Computed values

BaCu₄Se₄ (No. 87) by DFT-r2SCAN => N(EF) 0.81 per eV per atom